Simulation summary

r2SCAN+rVV10 run on bare (-111) surface of monoclinic ZrO2, surface Zr atom (bonded to 6 O and H; 0.9 Å below the adsorbate-free surface's top heavy atom) beside intact adsorbed SiH3(NiPr2), coverage 0.75 per nm² finished: distance from Zr to its nearest bonded O neighbour = 2.01 angstrom, length of the longest zirconium–oxygen bond = 2.36 angstrom, d(Zr–H) = 2.07 angstrom